First-principles data

- the reaction cyclo[CCCH(O)CHCH]* → CCHCHCH(C)O* on Ir(211): r2SCAN+rVV10//rev-vdW-DF2 (remark: the same calculation in rev-vdW-DF2 missed its lab check) activation energy from the adsorbed reactant 0.86 eV
- ZrB2 in No. 191, γ-line for a rigid shift of 1/3[11-20] on the (0001) plane, interplanar spacing 1.78 Å at the slip plane: RPBE on r2SCAN geometries (remark: not checked against measurements) unstable stacking energy, atoms relaxed laterally as well as along the fault normal 2821 mJ/m²